First-principles data

Calculations on a 2D form of SnCl2 (keeping the PbCl2 lattice) with SCAN yield an ionization potential (IP) of 6.96 eV.

Calculations on a sheet of Mo4S6TeSe (+1.5% biaxial strain in its plane) with PBE (remark: doubtful) yield an ionization potential (IP) of 5.95 eV.